Computed values

formula; space group; system; method; remark; result
spinel ZnGa2O4; Fd-3m; W substituting for Zn, 1 in 4; DFT (PBEsol); -; substitution energy 5.87 eV
cesium lithium cadmium selenide CsLiCdSe₂; I-4m2; -; r2SCAN meta-GGA; -; bulk modulus 24 GPa
Ba-Al-Sn compound Ba₃Al₂Sn₂; Immm; (100) face, 6.9 Å thick film; HSE06 hybrid DFT; -; calculated band gap 0.00 eV
strontium cobalt nickel phosphide SrCoNiP₂; I-4m2; (100) face, 5.7 Å thick film; DFT (PBEsol); -; calculated band gap 0.00 eV
Zr-Cu-Sn compound ZrCuSn; Pnma; -; DFT (PBEsol); -; energy of formation -0.46 eV per atom
Ba-Sr-Au compound Ba₂SrAu; P4/mmm; neutral gold self-interstitial (Auᵢ), 32 atoms/cell; optB88-vdW; -; density of states within about 0.4 eV of the Fermi level 0.993 states/eV per atom
AtCuO₂Sr₂; R-3m; nickel-on-copper substitution (Ni_Cu), sublattice concentration 1/4; RS-DDH; doubtful; calculated widest gap near the Fermi level 3.125 eV
Ge₄Sn₃Te₇; Cm; -; DFT (PBEsol); -; "lattice constant a 14.82 Å; lattice constant b 8.551 Å; lattice constant c 25.45 Å"
Ta-V-Co compound Ta₂V₃Co; R-3m; titanium-on-vanadium substitution (Ti_V), sublattice concentration 1/12; DFT (PBEsol); -; density of states within about 0.4 eV of the Fermi level 1.050 states/eV per atom
Fe4Co4PtNi; Amm2; -; DFT (PBEsol); -; volume 11.3 Å³ per atom
Y-Ru-Fe compound Y₂RuFe₃; P6₃/mmc; (10-10) face, 13.1 Å thick film; HSE06 hybrid DFT; doubtful; work function 2.81 eV
LaIrGe; P213; (001) surface, 9.7 Å film; PET-MAD-S 1.6 (machine-learned potential); -; surface energy 1.24 J/m²
barium yttrium hafnium oxide Ba₃YHf₂O₉; P-3m1; neutral barium monovacancy (V_Ba) (site 1 of 2), 30 atoms/cell; HSE06 hybrid DFT; -; density of states within about 0.4 eV of the Fermi level 0.625 states/eV per atom
La-Al compound La₆Al₇; R-3m; yttrium-on-lanthanum substitution (Y_La) (16-fold site), sublattice concentration 1/12; DFT (PBEsol); -; "lattice constant a 5.770 Å; lattice constant c 32.48 Å; mean distance from the doped site to its 16 nearest neighbours 3.356 Å; change in volume per atom -1.081 %"
In2GaP3; Pmn21; Si substituting for Ga, 1 in 4; HSE06 hybrid DFT; doubtful: it includes the strain energy of another functional's geometry; substitution energy 1.66 eV
LiAuHg4In2S8; Pm; -; PBEsol+D3(BJ); doubtful: it includes the strain energy of another functional's geometry; energy of mixing from LiHg2InS4 and AuHg2InS4 in the Pmn21 structure -0.319 meV/atom